rock-salt PbTe in Fm-3m, Te on Pb's site | r2SCAN+rVV10 with HSE06 band edges (remark: further charges may be stable) | charge-state transition level (+2/+1) referenced to the VBM 0.49 eV | charge-state transition level (+2/+1) under the CBM 0.66 eV | charge-state transition level (+1/−2) referenced to the VBM 0.57 eV | charge-state transition level (+1/−2) under the CBM 0.58 eV
magnesium metasilicate ilmenite, point defect N$_{O}$, in the growth regime where the defect forms most readily | r2SCAN with HSE06 band edges | defect formation energy at mid-gap 1.87 eV
zinc telluride in F$\bar{4}$3m, diffusion of interstitial W, zinc-blende, q = 0, unpaired electrons: 4 | DFT (r2SCAN) (remark: The search reached its limit of time before it had tried every likely hop, so a lower path is likelier than usual) | E$_m$ (3D) 0.79 eV
NiTmGe$_2$ in Cmcm, (001)-oriented surface, NiTmGe2-terminated, with NiTmGe2 beneath | DFT (r2SCAN) | work function 4.18 eV
Mn$_2$Ge in P6$_3$/mmc, point defect V$_{Ge}^{×}$, germanium-rich environment | DFT (r2SCAN) (remark: ends as Mn on Ge's site beside a vacancy of Mn) | E$_f$ 1.03 eV
Ba$_2$O$_2$F$_2$ in C2/m, (110)-oriented surface, BaF-terminated, with O beneath | DFT (r2SCAN) | isotropic surface stress f (tensile positive) 0.2 N/m
calcium hexafluorotitanate in Fm$\bar{3}$m, (110)-oriented surface, terminated by 2 F, with CaTiF$_2$ beneath, from the bulk band edges | DFT (r2SCAN) | electron affinity (EA) 4.47 eV
SbAsSe3 in Pnma, Se vacancy, site 4c at 0.5 0.25 0.12, in the growth that favours it most | r2SCAN+rVV10 with HSE06 band edges | formation energy E$_f$ of the defect with charge +2 for a Fermi level at the top of the valence band -0.15 eV | formation energy E$_f$ of the defect with charge +1 for a Fermi level at the top of the valence band 0.73 eV | formation energy E$_f$ of the defect with charge 0 for a Fermi level at the top of the valence band 1.39 eV | formation energy E$_f$ of the defect with charge -1 for a Fermi level at the top of the valence band 2.27 eV | formation energy E$_f$ of the defect with charge -2 for a Fermi level at the top of the valence band 2.51 eV
TaFeGe in Pnma, (001) surface, ending in Fe over Ge | DFT (r2SCAN) | work function 4.22 eV
C12H12CdCl2N2O2 in P-1, Cd vacancy | r2SCAN+rVV10 with HSE06 band edges (remark: further charges may be stable) | zero-phonon line for hole capture in charge state -2 2.10 eV | lattice reorganization energy λ (h⁺ capture, initial q = -2) 0.70 eV | peak photon energy emitted if hole capture by the -2 charge state is radiative 1.40 eV | spectral width of the emission at T = 300 K (h⁺ capture, initial q = -2) 0.49 eV
β-sodium aluminate, (100)-oriented surface, O-terminated, with NaAl beneath, from the bulk band edges | hybrid DFT (HSE06) | electron affinity (EA) 1.47 eV
boron nitride, diffusion of interstitial Zn, hexagonal, q = +2 | RPA+ on HSE06's orbitals (remark: this method missed its lab check) | diffusion barrier in the (0 0 1) plane 0.32 eV
Mo$_4$Y$_2$O$_{15}$ in P2$_1$/c, point defect Cl$_{O}$, atomic position 4e: 0.28, 0.65, 0.08 | r2SCAN with HSE06 band edges | charge-state transition level (+1/0) referenced to the VBM 3.52 eV | charge-state transition level (+1/0) under the CBM 1.28 eV
cubic Y2O3 in Ia-3, (111) surface, ending in 3 O over 3 O and 3 O, from the bulk band edges | DFT (r2SCAN) | E$_{vac}$ − E$_{VBM}$ 6.18 eV
Sn(SeO3)2 in P21/c, Al on Sn's site | r2SCAN with HSE06 band edges (remark: further charges may be stable) | unpaired electron number in the q = 0 state 1 | unpaired electron number in the q = -1 state 0.00
stannite Cu2CdGeSe4 in I-42m, Cu on Cd's site, in the growth that favours it most | r2SCAN with HSE06 band edges | defect formation energy at mid-gap 0.32 eV
α-Ga2O3 in R-3c, interstitial O | hybrid DFT (HSE06) | FWHM at 300 K of the luminescence from electron capture by a centre of charge +1 0.91 eV
molybdenite (molybdenum disulfide) in P6$_3$/mmc, point defect W$_{Mo}$ | hybrid DFT (HSE06) (remark: shallow levels aren't counted) | only stable defect charge 0 e
AuAgO$_2$ in P2$_1$/c, point defect C$_{O}$ | r2SCAN with HSE06 band edges (remark: further charges may be stable) | zero-phonon line for hole capture in charge state -1 1.40 eV | lattice reorganization energy λ (h⁺ capture, initial q = -1) 0.09 eV | peak photon energy emitted if hole capture by the -1 charge state is radiative 1.31 eV | spectral width of the emission at T = 300 K (h⁺ capture, initial q = -1) 0.16 eV
ZnGa2SiAs4 in I-42m, C on As's site | r2SCAN with HSE06 band edges | charge-state transition level (0/−1) referenced to the VBM 0.02 eV | charge-state transition level (0/−1) under the CBM 1.66 eV
Ba2Y(CO3)2F3 in Pbcn, O on F's site, site 8d at 0.09 0.15 0.58 | r2SCAN with HSE06 band edges (remark: further charges may be stable) | ZPL of the conduction-band-to-defect transition (initial charge state 0) 5.26 eV | relaxation energy for electron capture in charge state 0 1.45 eV | mean phonon energy E$_{ph}$ for capture of an electron by the 0 charge state 45 meV | lower bound on the HR factor for electron capture at charge 0 31.8 | classical CC-diagram barrier to nonradiative electron trapping by a defect of charge 0 2.51 eV | luminescence band maximum for radiative capture of an electron by the defect with charge 0 3.81 eV
double perovskite TaScSr$_2$O$_6$ in P2$_1$/c, point defect N$_{O}$, 4e site at (0.32, 0.23, 0.03), most favorable growth conditions for the defect | r2SCAN with HSE06 band edges (remark: further charges may be stable) | formation energy E$_f$ of the defect with charge +3 for a Fermi level at the top of the valence band -2.26 eV | formation energy E$_f$ of the defect with charge +2 for a Fermi level at the top of the valence band -1.23 eV | formation energy E$_f$ of the defect with charge +1 for a Fermi level at the top of the valence band 0.48 eV | formation energy E$_f$ of the defect with charge 0 for a Fermi level at the top of the valence band 2.06 eV | formation energy E$_f$ of the defect with charge -1 for a Fermi level at the top of the valence band 4.03 eV
Mg0.75Cr0.25S in Fm-3m, random alloy | DFT (r2SCAN) | mean first-shell distance R for Mg–S pairs 2.60 Å | mean first-shell distance R for Cr–S pairs 2.57 Å
Y$_2$PbI$_2$ in R$\bar{3}$m | r2SCAN+rVV10 | convex hull distance ΔE$_{hull}$ 0.0 meV per atom | cohesive energy per atom 4.20 eV per atom | calculated density 5.99 g/cm^3 | DFT+SOC formation energy -1.265 eV per atom